Task: estimate the B3LYP-D4/C-PCM result for the intermediate minimum on the reaction profile for V–O scission by the F⁻ anion in the water-solvated V2O5 model cluster VO(OH)2-OVO(OH)2 (3 further explicit waters, etchant at 1 mol/L, a path on which the metal first binds the new group; at this point: with the bond whole and a new group other than water on the metal).
Answer: V-O bond distance (bond to the leaving group) 1.806 Å, V–F bond distance (new bond) 1.814 Å and ∠(new bond, bond to LG) 109 degrees